Simulation summary

Compound  Case  Theory  Remark  Result
reaction Ti(N(CH3)2)2(NH2)Cl2* → Ti(N(CH3)2)2(HCl)(NH)Cl* on N/Ti-terminated TiN(100)  -  optB88-vdW//rev-vdW-DF2  the same calculation in rev-vdW-DF2 missed its lab check; only an estimate, as no saddle converged  activation barrier from the adsorbed reactant 1.52 eV
O_i in a-Ga<sub>2</sub>O<sub>3</sub>  charge -2, as an oxide ion, with O bonded to Ga at 1.93 Å, Ga at 2.00 Å, Ga at 2.07 Å, Ga at 2.33 Å  r²SCAN  a learned potential made the glass  highest harmonic wavenumber of the defect's atoms, with the host held 541 cm-1; Bader charge of that O -1.35 e